{"formula": "(0001) slab of AlN in the wurtzite structure between the NbO2 faces of shorted SrNbO3(001) electrodes", "case": "8 cation layers thick, cubic perovskite SrNbO3 strained to match the film, single domain with abrupt interfaces", "xc": "spin-polarized r²SCAN+rVV10 on geometries relaxed without spin", "remark": "the same calculation in HSE06 missed its lab check; the electrode is strained by up to 5.7%; an electrode reconstructed", "electron Schottky barrier height with polarization pointing away from the interface [eV]": 2.45, "Schottky barrier for electrons Φ_Bn (P toward the contact) [eV]": 2.08, "hole SBH at the interface on the tail side of the polarization vector [eV]": 2.47, "φ_Bp at the interface where P points from the film into the electrode [eV]": 2.84}
{"formula": "gaseous methoxo(methyl)bis(methylcyclopentadienyl)hafnium (Hf(MeCp)2Me(OMe))", "case": "Hf atom (bonded to O and 11 C), molecule in isolation", "xc": "PBEsol ΔSCF on r²SCAN+rVV10 geometries", "remark": "its lab check passed, but lacked some of these elements; less sure for a transition metal in a compound", "Hf 4f7/2 core-level shift with respect to Hf bound to 4 Cl atoms in gaseous HfCl4 [eV]": -3.27}